vdW-DF-cx gives the (11-20) surface of GaAl4AsSb4 [R3m] (6.4 Å film) (remark: doubtful: it includes the strain energy of another functional's geometry) a surface energy of 0.72 J/m^2.
DFT (r2SCAN) predicts that the (100) surface of AgAs2 [P21/c] (11.7 Å film) (remark: doubtful: it includes the strain energy of another functional's geometry) has a surface energy of 0.29 J/m^2.
hybrid DFT (HSE06) gives the hexagonal Yb3AuIn3Ge2(10-10) surface [P-62m] (18.9 Å thick film) (remark: doubtful: it includes the strain energy of another functional's geometry) a surface energy of 0.86 J/m^2.
hybrid DFT (HSE06) predicts that the rhombohedral Sc2InS(11-20) surface [R-3m] (7.1 Å thick film) (remark: doubtful: it includes the strain energy of another functional's geometry) has a surface energy of 1.18 J/m^2.
DFT (r2SCAN) gives the tetragonal MgZr2Pt(110) surface [P4mm] (9.4 Å thick film) a surface energy of 1.54 J/m^2.
AM05 predicts that the (100) surface of Mn4RhCo3 [I4/mmm] (8.1 Å film) (remark: doubtful: it includes the strain energy of another functional's geometry) has a surface energy of 2.97 J/m^2.
DFT (r2SCAN) predicts that the (010) surface of CsK2Cl3 [Immm] (6.6 Å film) has a surface energy of 0.11 J/m^2.
MACE-MPA-0 (machine-learned potential) gives the tetragonal YNbSn(100) surface [P4/nmm] (10.4 Å thick film) a surface energy of 1.32 J/m^2.
PET-OMAD-S (machine-learned potential) gives the (110) surface of HfPdCuGa [F-43m] (6.6 Å film) a surface energy of 1.59 J/m^2.
EAM (force field) gives the orthorhombic Ni3CuAl2(100) surface [Cmmm] (5.2 Å thick film) a surface energy of 1.45 J/m^2.
DFT (r2SCAN) predicts that the tetragonal RuPtNi2(110) surface [P4/mmm] (11.2 Å thick film) has a surface energy of 2.57 J/m^2.
sX-LDA predicts that the orthorhombic FrAuSe(100) surface [Cmcm] (14.6 Å thick film) (remark: doubtful: it includes the strain energy of another functional's geometry) has a surface energy of 0.18 J/m^2.
optB88-vdW gives the rhombohedral BaSrCuGe(11-20) surface [R3m] (6.5 Å thick film) (remark: doubtful: it includes the strain energy of another functional's geometry) a surface energy of 0.60 J/m^2.
hybrid DFT (HSE06) gives the (10-10) surface of Mg3ZnAl3Ge2 [P-62m] (5.8 Å film) (remark: doubtful: it includes the strain energy of another functional's geometry) a surface energy of 0.91 J/m^2.
hybrid DFT (HSE06) gives the tetragonal TiW2(110) surface [I4/mmm] (11.1 Å thick film) (remark: doubtful: it includes the strain energy of another functional's geometry) a surface energy of 2.86 J/m^2.
PET-OMat-S (machine-learned potential) predicts that the monoclinic Rh5Sn(010) surface [C2/m] (7.8 Å thick film) has a surface energy of 1.94 J/m^2.
DFT (r2SCAN) gives the monoclinic Cd4HgO5(100) surface [C2/m] (19.3 Å thick film) a surface energy of 1.52 J/m^2.
DFT (PBEsol) gives the orthorhombic ScZnIn2(001) surface [Cmcm] (12.4 Å thick film) a surface energy of 0.96 J/m^2.
DFT (r2SCAN) gives the tetragonal Sr2CuO2ClBr(100) surface [I4mm] (9.8 Å thick film) a surface energy of 0.97 J/m^2.
DFT (r2SCAN) gives the cubic BaBi3(311) surface [Pm-3m] (9.1 Å thick film) a surface energy of 0.28 J/m^2.
r2SCAN+D3(BJ)-ATM predicts that the (100) surface of Mg3WRh4 [I4/mmm] (8.7 Å film) (remark: doubtful: it includes the strain energy of another functional's geometry) has a surface energy of 2.12 J/m^2.
LDA (VWN) predicts that the L12 UAl3(111) surface (12.2 Å thick film) (remark: not the ground state; doubtful: it includes the strain energy of another functional's geometry) has a surface energy of 1.75 J/m^2.
DFT (PBEsol) gives the (100) surface of YSeF [P4/nmm] (11.5 Å film) a surface energy of 0.84 J/m^2.
SevenNet-l3i5 (machine-learned potential) predicts that the tetragonal Ir2NiO6(001) surface [P42/mnm] (18.5 Å thick film) has a surface energy of 1.55 J/m^2.
MACE-MPA-0 (machine-learned potential) gives the monoclinic NiV2S4(001) surface [C2/m] (10.4 Å thick film) a surface energy of 1.29 J/m^2.
DFT (r2SCAN) gives the rhombohedral BaPtZnIn(11-20) surface [R3m] (4.5 Å thick film) a surface energy of 0.72 J/m^2.
PET-OMat-S (machine-learned potential) gives the monoclinic HgSn3SbAs(100) surface [P21/m] (8.7 Å thick film) a surface energy of 0.21 J/m^2.
DFT-LDA gives the rhombohedral Fe(0001) surface [R-3m] (19.3 Å thick film) (remark: doubtful: it includes the strain energy of another functional's geometry) a surface energy of 3.30 J/m^2. In experiments on Fe (phase not stated), the mean surface energy is 2 J/m² (at elevated temperature).
DFT (r2SCAN) predicts that the rhombohedral Ir3Zn2(10-11) surface [R-3m] (4.7 Å thick film) (remark: doubtful: it includes the strain energy of another functional's geometry) has a surface energy of 2.25 J/m^2.
DFT (PBEsol) predicts that the (101) surface of Sr2Pd [I4/mcm] (10.1 Å film) has a surface energy of 0.51 J/m^2.
DFT (PBEsol) gives the monoclinic Pt4CuSn(100) surface [C2/m] (4.4 Å thick film) a surface energy of 1.49 J/m^2.
optB88-vdW gives the orthorhombic KInSe(110) surface [Cmcm] (11.8 Å thick film) (remark: doubtful: it includes the strain energy of another functional's geometry) a surface energy of 0.59 J/m^2.